Calculated properties

When cesium potassium palladium hydride (CsKPdH2) in I4mm is calculated with PBEsol, the lowest optical phonon frequency at Γ (imaginary shown as negative) is 41.48 cm-1. When AlGa4NP4 in P1 is calculated with r2SCAN, the formation energy per atom is -0.55 eV/atom.